Simulation summary

Calculations on a sheet of Bi2O2BrI [P4mm] (1 layer) with HSEsol yield a computed smallest direct gap of 2.824 eV and a harmonic mean of the directional hole effective masses of 0.421 m_0. Calculations on the MgPd5Ag4(1 0 1) surface [P4/mmm] (film 6.2 angstroms in thickness) with DFT (PBEsol) yield a specific surface energy of 1.62 J/m^2.